YLuTa2O8 (I-4) by DFT-r2SCAN (remark: doubtful: the cell and its end members may not have kept one structure) => mixing energy relative to LuTaO4 and YTaO4 in the I41/a structure 0.991 meV per atom